First-principles data

r²SCAN gives MnFe8 [No. 148] a cell volume per atom of 12.1 Å³ per atom.

r²SCAN+rVV10 with the gap of HSE06, with independent particles gives BiRhSe [P213] an extinction coefficient k of the film at 193 nm of 1.84 and a real part of the film's complex refractive index at 193 nm of 1.19.

r²SCAN gives SrIr2GaSi [No. 129] a density of 10.48 g/cm3, an energy relative to competing phases of 4 meV per atom, a cohesive energy per atom of 5.54 eV atom⁻¹ and a density of states at the Fermi energy of 0.34 per eV per atom.

r²SCAN gives BaInSn [No. 194] a ΔH_f of -0.70 eV atom⁻¹.